DFT results

Heusler FeCo2Ge (Fm-3m) / LDA / DOS near EF (about ±0.2 eV) 1.397 states/eV per atom / average Fermi velocity 1.876 10⁵ m/s / spin polarisation near the Fermi level -70.48 % / highest spin moment of any atom 2.661 μ_B
β-ZrSi (Cmcm) / HSE12s (remark: doubtful) / average Fermi velocity 5.552 10⁵ m/s
TaPt (P4/mmm) / r²SCAN / average volume per atom 16 Å3/atom
RhCu2Al4 (I4/mmm) / rSCAN / DOS near EF (about ±0.2 eV) 0.298 states/eV per atom
ordered Cd0.25Hg0.75Te (Pmm2) / HSE06 / calculated smallest direct gap 0.255 eV
Ga4TeSeS2 (Cm), (100)-plane biaxial strain: +1% / LDA / E_strain 1.552 meV per atom / half-trace of the in-plane stress tensor (compression negative) 1.099 GPa
HfZrS2Se2 (Cm), ε_[010] = +2%, uniaxial / r²SCAN+rVV10 / calculated bandgap energy 1.0 eV
ordered Sr0.25Ca0.75S (P4/mmm), ε_[110] = -1.5%, uniaxial / HSE06 (remark: without LO-TO splitting) / highest optical phonon frequency at Γ 288 cm^-1